Computed values

Crystal	Symmetry	System	Theory	Cell volume per atom [Å^3/atom]
InGa	Aem2	+2.4% uniaxial strain along [001]	DFT-PBE	25.6
rhombohedral Hg<sub>2</sub>PF	No. 160	at a pressure of 4.5 GPa	MACE-MPA-0 (machine-learned potential)	18.5